Simulation summary

compound, space group, case, functional, CRTA Seebeck coefficient α at 600 K for 10¹⁹ cm⁻³ electron doping [μV/K], Seebeck coefficient at 600 K and a hole concentration of 10¹⁹ cm⁻³ in the constant relaxation time approximation [μV/K]
Na₂AgBi, Cmcm, "temperature: 600, doping: 19", a constant relaxation time in r2SCAN with spin-orbit coupling, -299, 427
tetragonal TlInSe2, I4/mcm, "temperature: 600, doping: 19", a constant relaxation time in r2SCAN with spin-orbit coupling, -306, 314